RbCoI4 (P-1) / r²SCAN+U+rVV10 / volume per atom 41.7 Å^3/atom